Calculated properties

the gas-phase dissociative ionization e⁻ + nOctSH → CH3CH2CH2CH2CH2CH2CH2CH2⁺ (rearranged) + SH + 2 e⁻, parent molecule: 1-octanethiol by ωB97M-V//ωB97X-D3(BJ) (remark: not checked against measurements) -> thermochemical threshold energy at 0 K 9.89 eV